Calculated properties

Crystal & Space group & System & Functional & Remark & Result \\
\hline
PtRb$_{2}$Te$_{2}$ & C2/m & - & DFT-HSE06 & - & computed widest gap in the density of states around E$_{F}$ 1.706 eV; computed HOMO-LUMO gap 1.706 eV \\
Br$_{6}$CdCsSc & P312 & - & HISS & - & computed widest gap in the density of states around E$_{F}$ 4.878 eV; computed HOMO-LUMO gap 4.878 eV \\
CuBO2 & I-42d & - & SevenNet-0+D3(BJ) (machine-learned potential) & - & formation enthalpy -1.49 eV per atom \\
CaLa$_{2}$Ni$_{2}$ & Cmmm & (110) surface plane, 12.1 Å thick & r2SCAN+rVV10 & - & computed VBM–CBM gap 0.00 eV \\
La$_{2}$O$_{7}$Si$_{2}$ & C2/m & (110) surface plane, 17.0 Å thick & DFT-HSE06 & - & computed minimum direct band gap 5.356 eV \\
AgS$_{2}$ & Pa-3 & (001) surface plane, 6.1 Å thick & PET-OMAD-S (machine-learned potential) & - & surface energy per unit area 0.20 J/m2 \\
Ba$_{2}$O$_{6}$TiZr & Fm-3m & Ga at the Ti position (GaTi), 1 of 4 replaced & r2SCAN+D3(BJ)-ATM & doubtful & net spin magnetisation per cell 0.333 μ_B; maximum site-projected spin moment 0.032 μ_B \\
MnTe$_{2}$ & Cmcm & neutral Mn on the Te site (MnTe), 24-atom simulation cell & r2SCAN+rVV10 & - & electronic DOS in a window of about ±0.4 eV centered on the Fermi energy 0.281 states/eV per atom; spin polarization near the Fermi level -3.04 %; net spin magnetisation per cell 4.132 μ_B; maximum site-projected spin moment 4.232 μ_B \\
ordered Sr$_{2}$Al$_{2.5}$Ga$_{0.5}$ & Amm2 & - & AM05 & - & electronic DOS in a window of about ±0.4 eV centered on the Fermi energy 0.675 states/eV per atom \\
Zn4SeTe3 & Cm & - & DFT-PBEsol & doubtful & mean electronic dielectric constant ε$_{∞}$ 8.642; isotropically averaged refractive index n(λ → ∞) 2.940 \\
YNbO4 & I41/amd & - & TASK & - & hole eff. mass (directional harmonic avg.) 1.635 m_0 \\
Fe$_{3}$Si$_{4}$ & C2/m & (010) surface plane, 5.4 Å thick & MS1 & doubtful & magnetic moment 0.76 μ_B/atom \\
F$_{8}$Fe$_{2}$Hf & I-42m & (110) surface plane, 3.5 Å thick & r2SCAN+rVV10 & doubtful: the cell isn't fully relaxed & magnetic moment 0.73 μ_B/atom \\
CoLaP$_{2}$Pd & - & (110) thin film, t$_{film}$ ≈ 8 Å, surface ∥ parent {100}_tet, Ni replacing the outermost Co & DFT-PBEsol & - & electronic DOS in a window of about ±0.2 eV centered on the Fermi energy 0.548 states/eV per atom \\
CRu$_{3}$Zr & Pm-3m & Y at the Zr position (YZr), 1 of 8 replaced & DFT (LDA) & - & electronic DOS in a window of about ±0.4 eV centered on the Fermi energy 0.362 states/eV per atom \\
AlNi$_{2}$Pt$_{6}$ & C2/m & (001) surface plane, 7.7 Å thick & N12 & doubtful: it includes the strain energy of another functional's geometry & surface energy per unit area 2.26 J/m2 \\
Ga$_{2}$In$_{3}$N$_{8}$Sc$_{3}$ & Cm & neutral In on the Ga site (InGa) (6-fold site), relative to the pure elements, supercell of 48 atoms & DFT-HSE06 & doubtful: it includes the strain energy of another functional's geometry & ΔE$_{f}$ 0.48 eV \\
InLa$_{3}$NiS$_{7}$ & P6$_{3}$ & Cl at the S position (ClS) (site 1 of 3), 1 of 14 replaced & DFT (LDA) & not the ground state & net spin magnetisation per cell 3 μ_B; maximum site-projected spin moment 1.006 μ_B \\
AlCuZr & P-62m & (10-10) surface plane, 17.0 Å thick & DFT-HSE06 & - & computed VBM–CBM gap 0.00 eV \\
HfPt$_{2}$S$_{6}$ & R-3 & 2D form, 2L & vdW-DF3-opt1 & - & cleavage energy 0.31 J/m2 \\
Al$_{4}$Ga$_{3}$LaO$_{12}$ & Cm & - & DFT-HSE06 & doubtful: the cell and its end members may not have kept one structure & alloy formation enthalpy from the P21/m parent compounds LaAlO$_{3}$ and GaAlO$_{3}$ 87.50 meV atom⁻¹ \\
La5Pb3S & P63/mcm & neutral N interstitial, 36-atom cell & HSEsol & - & electronic DOS in a window of about ±0.4 eV centered on the Fermi energy 0.430 states/eV per atom \\
Mo2RuNi & - & (100) film, about 8 Å thick ({110} on the underlying tetragonal axes) & DFT-HSE06 & - & electronic DOS in a window of about ±0.2 eV centered on the Fermi energy 0.615 states/eV per atom \\
La3Y2 & R-3m & - & DFT-HSE06 & doubtful: it includes the strain energy of another functional's geometry & formation enthalpy 0.02 eV per atom \\
Ni$_{3}$Pd$_{2}$ & R-3m & (10-11) surface plane, 9.0 Å thick & DFT-r2SCAN & - & magnetic moment 0.62 μ_B/atom \\
Sr2PtIn6 & P-3m1 & (0001) surface, 12.6 Å film & SCAN+rVV10 & doubtful & electronic DOS in a window of about ±0.2 eV centered on the Fermi energy 0.669 states/eV per atom \\
ClK$_{2}$N$_{2}$ & C2/m & (010) surface plane, 8.4 Å thick & PET-MAD-S 1.6 (machine-learned potential) & - & surface energy per unit area 0.31 J/m2 \\
ordered TiBr$_{0.5}$I$_{2.5}$ & Amm2 & Se at the I position (SeI) (site 2 of 3), 1 of 20 replaced & r2SCAN+D3(BJ) & doubtful & b 12.38 Å; c lattice constant 7.014 Å; ⟨d$_{NN}$⟩ (dopant site, 2-fold coordination) 2.412 Å \\
Ag$_{6}$Ga$_{5}$Zn & C2/m & neutral Ga vacancy (VGa) (next to 6 Ag, 5 Ga and 1 Zn), relative to the pure elements, supercell of 36 atoms & DFT-PBEsol & - & ΔE$_{f}$ 0.48 eV \\
AlAsIn$_{4}$Sb$_{4}$ & Imm2 & (010) surface plane, 9.0 Å thick & DFT-r2SCAN & - & E$_{vac}$ − E$_{VBM}$ 4.82 eV \\
PuPd2Si2 & I4/mmm & (100) surface, 8.1 Å film & PBEsol+SOC & not the ground state & workfunction 4.10 eV \\
MgP$_{2}$Pd$_{5}$Sr & P4/mmm & As at the P position (AsP), 1 of 8 replaced & AM05 & - & electronic DOS in a window of about ±0.4 eV centered on the Fermi energy 0.344 states/eV per atom \\